Calculated properties

AgPSe (space group Pnma) / HSE06 / density of states within about 0.4 eV of the Fermi energy 0.066 states/eV per atom
Ti3Nb3Ir2 (space group R32), neutral Ir-on-Ti antisite defect, 32 atoms per supercell / PBEsol / density of states within about 0.4 eV of the Fermi energy 0.811 states/eV per atom
Hf3Zr3In8 (space group Amm2) / r2SCAN / density of states within about 0.4 eV of the Fermi energy 0.599 states/eV per atom / alloy formation enthalpy from the P4/mbm parent compounds Hf3In4 and Zr3In4 -10.40 meV per atom
Sr2PtPd3 (space group R-3m), neutral Pt vacancy, 24 atoms per supercell / r2SCAN+D3(BJ)-ATM / density of states within about 0.4 eV of the Fermi energy 0.390 states/eV per atom